Computed values

At the LDA level, orthorhombic tungsten molybdenum rhenium sulfide W2MoReS8 in Imm2 shows a density of states within about 0.4 eV of the Fermi level of 0.249 states/eV per atom. According to r²SCAN, a neutral missing magnesium atom (V_Mg) (8-fold site) in tetragonal Mg-Sc-Au compound Mg4Sc5Au in P4/mmm (40-atom cell) has a mean outward shift of the defect site's first shell of neighbours of -0.143 Å and a largest shift of a host atom of 0.146 Å.